r2SCAN+rVV10 run on otherwise clean Si(001)-2×1, with its top layer of Ge, band of the symmetric Si-H stretch of SiH2 bonded to two Ge (one mode per cell) at the reacting site before the step SiH2* → SiH* + H* (bridging neighbouring atoms of two dimers in one row (Ge and Ge)), 2.4 nm² cell (remark: not checked against measurements) finished: infrared intensity (per cell, field normal to the surface) = 30 km/mol